{"formula": "tetragonal ordered Rh2ZnIn0.5Ga0.5", "sg": "P4/mmm", "xc": "r2SCAN", "ħω_p (intraband, unscreened) [eV]": 5.67, "smallest eigenvalue of the unscreened plasma frequency tensor [eV]": 5.53, "lowest plasmon frequency [eV]": 13.97, "solar absorptivity of the opaque material [%]": 43, "visible light transmittance of a 10 nm film [%]": 25, "width of the energy range where the principal components of Re ε differ in sign [eV]": 0.00}
{"formula": "monoclinic RbHgF4", "sg": "C2/c", "xc": "r2SCAN", "formation energy relative to the convex hull [meV/atom]": 0.0, "E_coh per atom [eV per atom]": 2.71, "crystal density [g/cm³]": 5.44, "E_form (SOC) [eV per atom]": -1.933}